Simulation summary

gas-phase conversion of Sn(N(CH3)2)4 to Sn(N(CH3)2)3(SiH3) by SiH4 with elimination of HN(CH3)2; ωB97X-D3(BJ); Sn-Si distance (new bond in the first product) 2.54 Å; Sn-Si Mayer bond order (new bond in the first product) 0.92; Hirshfeld charge on the Sn in the first product 0.52 e; H-N distance (new bond in the second product) 1.01 Å; H-N Mayer bond order (new bond in the second product) 0.98
amorphous gallium-zinc oxide (1:5 Ga:Zn), O atom (bonded to 4 Zn; 3.31 Å from the defect) at an O vacancy (charge 0; the missing O was bonded to 4 Zn; nearest metals Zn at 1.5 Å, Zn at 1.5 Å, Zn at 1.9 Å, Zn at 2.4 Å and Zn at 3.4 Å); HSE06 on r2SCAN geometries (remark: such values missed their lab check; a learned potential made the glass); quadrupole coupling C_Q of ¹⁷O 2.42 MHz
wurtzite GaN (#186), Si_Ga-Fe_Ga, charge +1, spin 5/2, about C1 symmetry, nucleus: Fe with 4 N at 1.95 to 2.03 Å, part of the defect and with the most spin; HSE06 (remark: transition-metal guests' couplings missed their lab check; the orbital term is left out, and may be large); principal ⁵⁷Fe hyperfine value (smallest in size) -15.0 MHz; principal ⁵⁷Fe hyperfine value (middle in size) -15.1 MHz; principal ⁵⁷Fe hyperfine value (largest in size) -15.4 MHz; core-polarization part of the isotropic ⁵⁷Fe hyperfine coupling -27.4 MHz
TiC (#225), Rh diffusion by exchange with a vacancy, on C's site, paired with a vacancy of C; PBEsol on r2SCAN geometries (remark: the same calculation in r2SCAN missed its lab check); activation energy of diffusion at a fixed vacancy concentration 2.03 eV
HfO2 (#29), W_Hf, net spin 2 μB at charge -2 and 1 μB at charge -3; HISS (remark: one charge is never the lowest (negative U)); mass-weighted displacement ΔQ between the charge states (-2/-3) 8.01 amu^½ Å; largest displacement of an atom between the charge states (-2/-3) 0.42 Å
the aqueous cleavage of the Si-O bond of Si(OH)3-OH by OH⁻, 4 further explicit waters, etchant at 1 mol/L, associative path; LC-ωPBE-D3(BJ)/SMD//B3LYP-D4 (remark: this method missed its lab check); Gibbs energy barrier at 25 °C (largest rise from the reactants or any minimum reached first) 49.7 kJ/mol; log10 of the Eyring rate per bond in s⁻¹ (25 °C, 1 mol/L of etchant) 4.1
F⁻-mediated splitting of GeH2(SiH3)-SiH3 (SiGe model cluster) at its Ge–Si bond under aqueous conditions, 4 further explicit waters, etchant at 1 mol/L, direct path with no adduct; LC-ωPBE-D3(BJ)/SMD//B3LYP-D4 (remark: this method missed its lab check; the change with temperature is unreliable; ωB97M-V's barriers for Ge and SiGe are far above those from measured etch rates); log10 of the Eyring rate per bond in s⁻¹ (80 °C, 1 mol/L of etchant) -15.6
reaction Ta((CH3)3CN)(HN(CH3)2)(NH)* → Ta((CH3)3CN)(NH)* + HN(CH3)2* on N-terminated ε-TaN(10-11); harmonic transition-state theory on RPBE//rev-vdW-DF2 (remark: the saddle is mainly another motion than the bond's breaking); log10 of the forward rate constant in s⁻¹ (200 °C) 1.2; log10 of the forward rate constant in s⁻¹ (300 °C) 3.4; log10 of the forward rate constant in s⁻¹ (400 °C) 4.9; log10 of the backward rate constant in s⁻¹ (300 °C, per site at unit coverages) 2.9
one Rh interstitial in phosphorus-doped silica glass with one P per eight Si, charge +1, mean over cells; r2SCAN (remark: not checked against measurements; the glass is a bond-switching model); barrier to migrate 10 Å from its lowest site 1.23 eV
6-atom Pd cluster on the Ag(111) surface, unreacted with the surface; RPBE (remark: the same calculation in r2SCAN+rVV10 missed its lab check; rests on an intact structure that is metastable against reacting with the surface); energy of the heaped or upright form less the flat-lying form 0.57 eV
normal Si-O bond close to the 4H-SiC(11-20)/SiO2 interface, 0.2 Å into the 4H-SiC from interface 1, total charge 0, reaction: Si-O + H2O → Si-OH + H-O; RPBE (remark: one path at one site in one model; may include a change elsewhere in the stack; the products have a lower arrangement; not checked against measurements); energy of the final state relative to the neutral site alone and H2O in the gas 2.44 eV
Bi at an Ru site in a-Ru50Zr50, mean over sites; PBEsol on r2SCAN geometries (remark: the same calculation in r2SCAN missed its lab check; a learned potential made the glass; only 2 sites gave a value; sites were chosen for an easy hop of the host's atom); activation energy of the vacancy hop relative to Ru's own (barrier difference less binding) -0.65 eV
gaseous AgCl(NH3), name: amminechlorosilver; binary-encounter-Bethe (BEB) theory on G0W0 levels//ωB97X-D3(BJ) (remark: not checked against measurements); total electron-impact ionization cross section at 10 eV 0.313 Å²; total electron-impact ionization cross section at 12 eV 1.27 Å²; total electron-impact ionization cross section at 15 eV 3.19 Å²; total electron-impact ionization cross section at 20 eV 5.96 Å²; total electron-impact ionization cross section at 30 eV 9.76 Å²; total electron-impact ionization cross section at 50 eV 12.8 Å²
Mo replacing Si at the coherent interface between C54-TiSi2(001) and O-terminated α-quartz SiO2(0001), most stable site, one solute atom per 0.59 nm², matched at 1:1 surface cells, rotated by 0.1°, SiO2 strained by -2.9% and -3.4%, with a the shortest axis and c the longest; r2SCAN (remark: an idealized interface, with no sites tried inside the SiO2; may not be fully relaxed); shortest Mo-Si distance from the solute 2.40 Å; shortest Mo-Ti distance from the solute 2.66 Å; Voronoi volume of the Mo solute 14.4 Å³
InGaZnO4 (amorphous, bare surface), C atom (bonded to H and 2 C, and to Zn of the surface; one of 2 alike) of adsorbed InCp (with a ligand detached from its metal), coverage 0.86 per nm²; r2SCAN+rVV10 (remark: one small patch, and a learned potential made the glass; partly dissociated, with a bond stretched by over 18%); bond length C-H 1.08 Å; shortest bond length C-C 1.40 Å; longest bond length C-C 1.43 Å; bond length C-Zn (to the surface) 2.19 Å; height above the adsorbate-free surface's top heavy atom 1.0 Å
c-BN, V_B-C_B, charge 0, Cs symmetry; HSE06 at r2SCAN's lattice; bond length C-N (the shortest at the defect) 1.405 Å
amorphous SrTiO3, reaction Ti-O + HCl → Ti-Cl + H-O of one molecule with one Ti-O bond, at one 1.83 Å bond picked as typical, with the attacked Ti bonded to 5 O, and the leaving O to 2 Ti and 2 Sr at angles of 90°, 94° and 129° to the bond, before the molecule comes; r2SCAN+rVV10 (remark: a learned potential made the glass); Bader charge of the attacked Ti 2.18 e; Bader charge of the leaving O -1.27 e
amorphous indium-zinc oxide (1:1 In:Zn), O atom (of a hydroxyl; neighbours Zn at 1.99 Å (which has 4 O), Zn at 2.02 Å (5 O), Zn at 2.08 Å (4 O); H at 0.985 Å; 0.99 Å from the defect) at interstitial H (charge -1; as a hydroxyl; nearest metals In at 2.2 Å, Zn at 2.3 Å, Zn at 2.3 Å, Zn at 2.5 Å and Zn at 2.8 Å); LAK on r2SCAN geometries (remark: such values missed their lab check; a learned potential made the glass; it may ionize in a larger cell; metals trap two of the electrons, and in HSE06 such forms are almost never as stable as charge +1); quadrupole coupling C_Q of ¹⁷O -5.53 MHz; field-gradient asymmetry η 0.26
reaction MoH2Cp2(g) + 13 O2(g) → Mo(s) + 10 CO2(g) + 6 H2O(g); rev-vdW-DF2 (remark: this method missed its lab check, putting depositions too far uphill); electronic reaction energy -55.02 eV; reaction free energy with each gas at 1 bar (200 °C) -55.65 eV; reaction free energy with each gas at 1 bar (300 °C) -55.89 eV; reaction free energy with each gas at 1 bar (400 °C) -56.14 eV
non-crystalline In–Ga–Zn oxide with [In]:[Ga]:[Zn] = 2:1:2, Zn atom (bonded to 4 O at 1.95 to 2.12 Å), defect-free, quenched sample 5; r2SCAN (remark: such values missed their lab check; a learned potential made the glass); quadrupole coupling C_Q of ⁶⁷Zn 19.5 MHz; field-gradient asymmetry η 0.48
diamond (C), Mo_C, charge -1, spin 1/2, about D2d symmetry, nucleus: C with 4 C at 1.52 to 1.55 Å, 3.93 Å from the atom with the most spin, mean of 4 alike; DD-PBE0 on HSE06 geometries; isotropic ¹³C hyperfine coupling a 3.98 MHz; axial ¹³C hyperfine coupling b (A∥ = a + 2b) 0.70 MHz; net spin on the atom (in its Voronoi cell) 0.004 electrons
zincblende GaAs (#216), N_i, charge 0, C2v symmetry, local vibrational mode: the highest of 3, mainly a stretch of As-N; r2SCAN; isotope shift of the harmonic wavenumber (¹⁵N in place of ¹⁴N at the defect's N) -22.6 cm-1
formation of EtCp_ads and H_ads from EtCpH_ads on the Rh(100) slab, EtCpH: 1-ethylcyclopentadiene; r2SCAN+rVV10//rev-vdW-DF2 (remark: not checked against measurements); reaction energy (each species adsorbed separately) -0.87 eV
the product complex of the gas-phase protolysis NiCl2 + HI → NiClI + HCl, triplet; ωB97X-D3(BJ); Ni-Cl distance (bond that the reaction breaks) 2.42 Å; Ni-Cl Mayer bond order (bond that the reaction breaks) 0.39; H-I distance (bond that the reaction breaks) 4.71 Å; H-I Mayer bond order (bond that the reaction breaks) 0.00; Ni-I distance (bond that the reaction forms) 2.41 Å; Ni-I Mayer bond order (bond that the reaction forms) 1.19